Computed values

orthorhombic Nb4RhC2 (Cmcm, No. 63) was studied in DFT-r2SCAN, where its Nb 4d PDOS per atom integrated over occupied states equals 4.0, its barycentre of the filled part of the Nb 4d band referenced to the Fermi energy equals -3.16 eV, its Rh 4d PDOS per atom integrated over occupied states equals 8.2, its barycentre of the filled part of the Rh 4d band referenced to the Fermi energy equals -3.33 eV, its C 2p PDOS per atom integrated over occupied states equals 3.2 and its barycentre of the filled part of the C 2p band referenced to the Fermi energy equals -4.34 eV.